{"formula": "Fe5V3O12", "sg": "R3", "xc": "r2SCAN+U", "magnetic moment [μ_B/atom]": 0.05}
{"formula": "Lu2TaIr5Si2", "sg": "P4/mbm", "xc": "PBE", "magnetic moment [μ_B/atom]": 0.00}
{"formula": "Zr2MoAl3", "sg": "P63/mmc", "xc": "r²SCAN", "magnetic moment [μ_B/atom]": 0.14}
{"formula": "Rb2PdI5Br", "sg": "P4212", "xc": "r2SCAN+rVV10", "magnetic moment [μ_B/atom]": 0.00}
{"formula": "MgSi(BO3)2", "sg": "R-3", "xc": "HSE06", "magnetic moment [μ_B/atom]": 0.00}
{"formula": "CuGeTeCl", "sg": "P3m1", "xc": "r²SCAN", "magnetic moment [μ_B/atom]": 0.00}
{"formula": "RbAuBr4", "sg": "P21/c", "xc": "HSE06+D3", "magnetic moment [μ_B/atom]": 0.00}
{"formula": "K2InCl3", "sg": "Cmmm", "xc": "r2SCAN+rVV10", "magnetic moment [μ_B/atom]": 0.00}